Formula  Symmetry  Functional  Result
Li5Fe2Ir2O10  C2, no. 5  PBE+U  formation energy -1.75 eV per atom
ordered Ta0.5Nb0.5C  Pmm2, no. 25  DFT (PBEsol)  transverse speed of sound in a polycrystal 3.389 km/s; elastic Debye temperature 502.6 K